compound; case; method; remark; binding energy (positive if bound) relative to interstitial H 5.1 Å into the amorphous SiO2 (Fermi level at the VBM of monolayer MoS2) [eV]; binding energy (positive if bound) relative to interstitial H 5.1 Å into the amorphous SiO2 (Fermi level at mid-gap of monolayer MoS2) [eV]; binding energy (positive if bound) relative to interstitial H 5.1 Å into the amorphous SiO2 (Fermi level at the CBM of monolayer MoS2) [eV]
O dangling bond (backed by one Si) with added H near the interface of amorphous SiO2 on monolayer MoS2; 3.4 Å into the a-SiO2 from interface 2; r²SCAN+rVV10; "one site in one model; a lower structure may be missing; the same calculation in HSE06 missed its lab check"; 3.25; 3.83; 3.55